Simulation summary

## bare Si(100) in the p(2×2) buckled-dimer reconstruction, N atom (bonded to H and 2 C, and to Si of the surface) of intact adsorbed HNEtMe, areal coverage of 0.85 per square nanometer
HSE06 ΔSCF on r2SCAN+rVV10 geometries results
remark: not checked against measurements
core-level N 1s binding-energy shift (relative to N bonded to H and 2 C in gaseous HNEtMe): 1.57 eV

## 6-atom nickel cluster supported on monolayer HfS2 in the 1T phase, lowest-energy isomer identified, without surface reaction
HSE06+D3(BJ)//r2SCAN+rVV10 results
remark: the same calculation in r2SCAN+rVV10 missed its lab check; a larger cell may hold a lower, longer shape; rests on an intact structure that is metastable against reacting with the surface; the flat form isn't level
binding energy per atom relative to isolated adatoms (positive = bound): -0.44 eV
cluster binding energy per atom with respect to atoms in vacuum (> 0 if bound): 2.91 eV
ΔE of fission into supported clusters of size 4 and 2: -0.29 eV

## (101)-oriented α-cristobalite SiO2 with a single-silanol surface concentration of 4.9 × 10¹⁴ cm⁻², surface O atom (bonded to Si; accepting an H bond from N, accepting an H bond from O; 0.5 Å below the adsorbate-free surface's top heavy atom) beside reacted Hf(NEtMe)4 (turned into C12H34HfN4 (with H2 from the slab, on O)), areal coverage of 0.61 per square nanometer
PBEsol ΔSCF on r2SCAN+rVV10 geometries results
remark: its lab check passed, but had no case like this; other products may be lower
O 1s core-level binding energy (CLBE, from the surface's pre-adsorption vacuum level, aligned to one measured peak): 535.29 eV
O 1s BE shift from the substrate signal: -2.65 eV

## aqueous [WO2(HPO4)(H2PO4)(OH)(H2O)]²⁻, distorted octahedral, singlet, ligand bound by 2 phosphoryl O, protonated at phosphoryl O ×3; ligand, in any protonation state: phosphate
ωB97M-V/SMD//B3LYP-D4 with no outer waters results
lowest Wiberg bond order from W to the ligand's phosphoryl O: 0.35
highest Wiberg bond order from W to the ligand's phosphoryl O: 0.59
Wiberg bond order, W–oxo (minimum): 1.59
largest Wiberg bond order between W and an oxo ligand: 1.65
Wiberg index for the tungsten–hydroxide bond: 0.77
Wiberg bond index (WBI) of the W–water bond: 0.22

## reaction HI* + O* → OH* + I* on Mo(111)
harmonic transition-state theory on rev-vdW-DF2 results
remark: this method missed its lab check on barriers
log10 of the forward rate constant in s⁻¹ at 200 °C, per site at unit coverages: 9.3
log10 of the forward rate constant in s⁻¹ at 300 °C, per site at unit coverages: 10.0
log10 of the forward rate constant in s⁻¹ at 400 °C, per site at unit coverages: 10.4
lg(k_rev/s⁻¹) at 300 °C, site-normalised, unit coverages: -4.8

## overall reaction Ni(CH2CHCH2)2 (g) + Si2H6 (g) → NiSi2 (s) + 2CH3CHCH2 (g) + 2H2 (g)
rev-vdW-DF2 results
remark: this method missed its lab check, putting depositions too far uphill
reaction energy (electronic): -3.20 eV
Gibbs free energy of reaction at 200 °C and 1 bar partial pressure of each gas: -4.26 eV
Gibbs free energy of reaction at 300 °C and 1 bar partial pressure of each gas: -4.50 eV
Gibbs free energy of reaction at 400 °C and 1 bar partial pressure of each gas: -4.73 eV

## 4H-silicon carbide, Zn replacing Si (Zn_{Si}), 4H phase, 1×10²⁰ cm⁻³ defects on Si h sites, charge state -2, without free-carrier scattering
PBEsol (partly with r2SCAN force constants) + T-matrix and Boltzmann transport results
remark: the same calculation in r2SCAN missed its lab check on dopants that give free carriers; the defect's scattering is probably a little low; from a small supercell, whose images affect the defect strongly
mean phonon-defect scattering rate τ⁻¹ at 2 THz from the force-constant perturbation VK alone: 0.045 ns⁻¹
mean phonon-defect scattering rate τ⁻¹ at 3 THz from the force-constant perturbation VK alone: 0.24 ns⁻¹
mean phonon-defect scattering rate τ⁻¹ at 4 THz from the force-constant perturbation VK alone: 0.89 ns⁻¹
mean phonon-defect scattering rate τ⁻¹ at 6 THz from the force-constant perturbation VK alone: 14 ns⁻¹
mean phonon-defect scattering rate τ⁻¹ at 8 THz from the force-constant perturbation VK alone: 100 ns⁻¹
mean phonon-defect scattering rate τ⁻¹ at 12 THz from the force-constant perturbation VK alone: 73 ns⁻¹

## titanium incorporated at one Al lattice site 5.3 Å beneath the Al3Ta(110) surface (Al-terminated)
rev-vdW-DF2 results
remark: this method missed its lab check on pure metals
Ti_Al defect formation energy with chemical potentials from solid Ti and solid Al: 0.60 eV

## amorphous ternary oxide containing indium and gallium in a mole ratio of 1 to 5, Ga atom (bonded to 5 O; 3.72 Å from the defect) at interstitial H (charge -1; as a hydroxyl; nearest metals Ga at 2.4 Å, Ga at 2.7 Å, In at 2.7 Å, Ga at 2.9 Å and Ga at 3.6 Å)
r2SCAN results
remark: not checked against measurements; a learned potential made the glass; metals trap two of the electrons, and in HSE06 such forms are almost never as stable as charge +1; includes a lasting rearrangement of the glass; without the cell's charged background, about 0.2 eV higher per unit of positive charge; with the core hole its sign may differ
Ga 1s binding energy shift without final-state effects, relative to the Ga average in the defect-free film: -0.60 eV
initial-state ΔBE(Ga 1s) vs. the same atom without the defect: -0.23 eV

## isolated neutral Mg–Fe diatomic system, lowest-energy spin-unrestricted solution found
scalar-relativistic MP2 results
remark: unlike r2SCAN's
2M_S at R = 1 Å: 0.00
2M_S at R = 1.1 Å: 0.00
2M_S at R = 1.4 Å: 4

## CH2NCCH(a) → CHCNCH(a) + H(a) on CoAl(110)-Al/Co
RPBE//rev-vdW-DF2 results
remark: not checked against measurements
reaction energy at infinite separation of the adsorbed species: -0.49 eV

## amorphous In-Ga-Zn-O (In:Ga:Zn = 2:1:1), Ga atom (neighbours O at 1.80, 1.83, 1.86 and 1.89 Å; nearest metal Ga at 3.13 Å; 2.51 Å from the defect) at interstitial H (charge +1; as a hydroxyl; nearest metals Ga at 2.5 Å, In at 2.7 Å, In at 3.0 Å, In at 3.3 Å and Zn at 3.5 Å)
r2SCAN results
remark: such values missed their lab check; a learned potential made the glass
C_Q(⁷¹Ga): 20.8 MHz
EFG tensor asymmetry: 0.42

## C2H6 adsorbed on hydroxylated hexagonal La2O3(0001), with 10.0 OH per nm², coverage 0.83 per nm², intact
r2SCAN+rVV10 results
remark: not checked against measurements; one of several forms of this termination; the surface is metastable, as it has a lower form
Ead (negative values indicate attraction to the surface): -0.34 eV

## amorphous ternary oxide containing indium and zinc in a mole ratio of 1 to 5, O atom (bonded to 4 Zn at 1.97 to 2.02 Å), quenched structure 2, no defects
r2SCAN with semicore states results
remark: such values missed their lab check; a learned potential made the glass
¹⁷O C_Q: 2.92 MHz

## gaseous CoMe(CO)3⁻, doublet, anion of: tricarbonyl(methyl)cobalt
ωB97X-D3(BJ) results
charge on the Co atom from Hirshfeld population analysis (HPA): -0.09 e
Hirshfeld charge of the methyl ligand: -0.35 e
algebraically smallest Hirshfeld charge of an individual carbon monoxide ligand: -0.20 e
most positive carbonyl ligand charge (Hirshfeld): -0.15 e
integrated spin density on the Co atom (Hirshfeld partitioning): 1.05
Hirshfeld spin population on the methyl ligand: 0.03

## the gas-phase dissociation ZrCl(NH2)3⁺ → Zr(NH2)3 + Cl⁺
ωB97M-V//ωB97X-D3(BJ) results
remark: not checked against measurements
ΔE of dissociation at 0 K: 9.56 eV

## polar orthorhombic (Pca21) HfO2 with N on 3.12% of the anion sites and F on 3.12% of the anion sites, stress-free, Hf32O60N2F2 cell, single domain, axis 1 the long one and 3 along the polarization as counted from fluorite
LDA results
remark: not checked against measurements
elastic constant C44: 93 GPa
elastic constant C55: 99 GPa
elastic constant C66: 138 GPa

## zb-Al0.67Sc0.33N:In with In on 12.5% of cation sites, relaxed lattice parameters and positions (zero stress), one Al26Sc16In6N48 SQS, no configurational averaging
PBEsol results
remark: the same calculation in HSE06 missed its lab check
calculated E_gap (counting any defect levels): 2.76 eV

## RhZn (Pm-3m)
HSE06 results
remark: not checked against measurements
product of bulk resistivity and electron mean free path, ρ₀λ, for constant mean free path: 7.32 ×10⁻¹⁶ Ω m²

## gas-phase reaction AlHEt2 → AlHEt + Et
a collision-limit estimate on CCSD(T)//PBE0-D3(BJ) results
remark: not checked against measurements
log10 of the upper limit to the high-pressure-limit rate constant (s⁻¹) at 200 °C: -15.6
log10 of the upper limit to the high-pressure-limit rate constant (s⁻¹) at 300 °C: -9.4
log10 of the upper limit to the high-pressure-limit rate constant (s⁻¹) at 400 °C: -5.1

## asymmetric 60° grain boundary (3 1 -12)/(0 0 1) in D023 Al3Zr
PBEsol results
remark: not checked against measurements
grain-boundary energy γGB: 1.11 J/m²

## the reaction Ru(EtCp)(dmpd)* → Ru(cyclo[C(CHCH3)CHCHCHCH])(dmpd)* + H* on Ru(0001) precovered with 0.6 (EtCp) per nm², 1.59 nm² cell, dmpd: 2,4-dimethylpentadienyl
rev-vdW-DF2 results
remark: this method missed its lab check on clean surfaces' barriers; any barrier to entering the layer is left out
ETS − E(gas-phase reactant): -0.88 eV

## amorphous Al2O3 film surface with an areal OH density of 7.2/nm², methanethiol adsorbed, A = 1.11 nm² per cell
transition-state theory on optB88-vdW//r2SCAN+rVV10 results
remark: not checked against measurements; one patch of a glass that a learned potential made; the slab has a lower form
Arrhenius Ea for molecular desorption at 250 °C: 0.71 eV
log10 of the rate coefficient for molecular desorption in s⁻¹ at 150 °C: 8.1
log10 of the rate coefficient for molecular desorption in s⁻¹ at 250 °C: 9.8
log10 of the rate coefficient for molecular desorption in s⁻¹ at 350 °C: 10.9
log10 of the rate coefficient for molecular desorption in s⁻¹ at 450 °C: 11.6

## Cu2Al3 (P-3m1), Cu_Al–V_Al defect complex
RPBE + transition-state theory with r2SCAN vibrations results
remark: the same calculation in r2SCAN missed its lab check on diffusion in compounds; its lowest form is Cu vacancy plus 2 × Cu on Al's site; a lower path may exist
log10 of the defect diffusion coefficient along the c axis in cm²/s at 300 °C: -11.5